First-principles data

transition-state theory on ωB97M-V//r2SCAN+rVV10 gives the reaction O-H* + Hf(MeCp)2Me(OMe) → O-Hf(MeCp)2(OMe)* + CH4 (Hf(MeCp)2Me(OMe) = methoxo(methyl)bis(methylcyclopentadienyl)hafnium) at a full inhibitor layer of ethanol (bound by EtOH + OH* → C2H5O* + H2O; 5.9 per nm²) on a-HfO<sub>2</sub> with an OH site density of 6.7 sites/nm² (surface cell area 1.19 nm², p = 10 Pa) (remark: not checked against measurements; a higher saddle may lie on the way; a surface atom is drawn up, over an unknown barrier; an unconfirmed saddle; one patch of a glass that a learned potential made; with estimated vibrations) a log10[k(250 °C)/s⁻¹] for the adsorbed precursor state reacting of -23.5.